Computed values

crystal; space group; functional; bulk modulus [GPa]
orthorhombic Pd6Au3In2Sb; Immm; PET-MAD-S 1.6 (machine-learned potential); 127
orthorhombic Fe5CoPdPt3; Pmm2; PET-OMat-S (machine-learned potential); 145
Sn2PtS5Se; Cm; rVV10; 40
trigonal MgCuAs; P3m1; PET-OMat-S (machine-learned potential); 56
trigonal In6As5P; P31m; r²SCAN; 59
hexagonal La2Cu3Al; P6_3/mmc; PET-OMat-S (machine-learned potential); 60
tetragonal Ru2AuAl3; P4/mmm; PBEsol; 191
hexagonal Ba2PbBr3I3; P-62m; AM05; 30
rhombohedral Ca2LaAg2Ge2; R-3m; PBEsol; 48
monoclinic Zn7S5Te2; Cm; PBEsol; 67
chalcopyrite BeSiAs2; -; MACE-MPA-0+D3(BJ) (machine-learned potential); 88
orthorhombic NiPt3Ge2; Pmc2_1; PBEsol; 189
rhombohedral Pd3Te4; R-3m; PET-OMAD-S (machine-learned potential); 68
orthorhombic Y3Ga; Cmmm; r²SCAN; 49
orthorhombic Li2CuAs; Cmcm; PET-MAD-S 1.6 (machine-learned potential); 42
tetragonal Cd5SeTe4; I-4m2; MACE-MPA-0 (machine-learned potential); 34